Calculated properties

## Br atom adsorbed on Mo(110) at an I precoverage of 6.2 nm⁻², slab area 1.12 × 10⁻¹⁴ cm² per cell
rev-vdW-DF2 results
nearest-neighbour Br_ads–Mo_surf distance: 2.59 Å